Computed values

ordered Ta0.25Nb0.75S2 in R3m was studied in PBE+D3(BJ), where its volume per atom equals 19 Å³/atom.

Within GGA-PBEsol, AlN2Y in R-3m (at a pressure of 12 GPa) is found to have a volume per atom of 11 Å³/atom.

YZrS2 in R-3m (at 3 GPa) was studied in GGA-PBE, where its volume per atom equals 19 Å³/atom.

Within GGA-PBE, ordered In0.25Ga0.25Al0.5N in Pm is found to have a volume per atom of 12 Å³/atom.

Fe2Ni2Pt in R-3m was studied in MACE-MPA-0 (machine-learned potential), where its volume per atom equals 13 Å³/atom.

Within PBE+D3, ordered Sn0.5Ge0.5 in Pmma is found to have a volume per atom of 30 Å³/atom.

Ge2SiC in R3m (at 8 GPa) was studied in GGA-PBE, where its volume per atom equals 15 Å³/atom.

FeMnNi3Pd3 in P4mm ((001) plane strained biaxially by -1.5%) was studied in MACE-MPA-0 (machine-learned potential), where its volume per atom equals 13 Å³/atom.

BiPb in P4/mmm was studied in PET-OMAD-S (machine-learned potential), where its volume per atom equals 30 Å³/atom.

ordered YSc0.5In0.5N2 in C2/m ((100) plane strained biaxially by +2%) was studied in LDA, where its volume per atom equals 13 Å³/atom.

Within rev-vdW-DF2, ordered MoSe0.5Te1.5 in Pm ((001) plane strained biaxially by +2%) is found to have a volume per atom of 25 Å³/atom.

chalcopyrite InLiTe2 was studied in GGA-PBE, where its volume per atom equals 34 Å³/atom.

Cd6SSe5 in R3 was studied in Stillinger-Weber (force field), where its volume per atom equals 27 Å³/atom.

TaTiS2Se2 in P3m1 was studied in PBE+D3(BJ), where its volume per atom equals 20 Å³/atom.

CMoSnTi in Pmm2 (at a pressure of 1.5 GPa) was studied in SevenNet-l3i5 (machine-learned potential), where its volume per atom equals 18 Å³/atom.

Within SevenNet-0 (machine-learned potential), CaLi2MgO8P2 in P-3 is found to have a volume per atom of 11 Å³/atom.

Within GGA-PBEsol, ordered Sc0.4In0.4Al0.2N in R3m is found to have a volume per atom of 11 Å³/atom.

Si8TaTi4Zr3 in Pmm2 was studied in GGA-PBE, where its volume per atom equals 16 Å³/atom.

Within GFN1-xTB (tight binding), ordered Hf0.2Ti0.8N in I4/m is found to have a volume per atom of 9 Å³/atom.

Within PET-OMAD-S+D3(BJ) (machine-learned potential), Cs3CuO in P63/mmc (under uniaxial strain of +1% in the [1-100] direction) is found to have a volume per atom of 33 Å³/atom.

Al4C4Hf in P-3m1 was studied in GGA-PBE, where its volume per atom equals 12 Å³/atom.

Within MACE-MPA-0 (machine-learned potential), CCo6SeZn2 in P4/mmm is found to have a volume per atom of 13 Å³/atom.

ordered SnS0.25Se1.25Te0.5 in P3m1 was studied in PBE+D3(BJ), where its volume per atom equals 26 Å³/atom.

WMo3N4 in P-6m2 (-1.5% biaxial strain in the (0001) plane) was studied in GGA-PBE, where its volume per atom equals 10 Å³/atom.